Calculated properties

GGA-PBEsol gives cobalt difluoride [P42/mnm, no. 136] a computed smallest direct gap of 0.324 eV. rev-vdW-DF2 predicts that beta-SnS [Cmcm] (+1.6% uniaxial strain along [001], other dimensions held) has an energy relative to the unstrained cell of 1.501 meV/atom and a uniaxial stress, positive in tension of 1.329 GPa. PBE+D3(BJ) gives indium monosulfide [P-6m2, no. 187] a density of 4.651 g/cm³, a mean distance to the nearest neighbour of 2.534 Å, a lattice constant a of 3.882 Å, a lattice constant c of 16.07 Å and a shortest distance from In to another atom of 2.533 Å. Experiment gives InS (orthorhombic, Pnnm) a density of 5.2 g/cm³ (298 K). vdW-DF-cx gives ZrAuPb2 [P4/nmm, no. 129] a density of states within about 0.2 eV of the Fermi level of 0.595 states/eV per atom.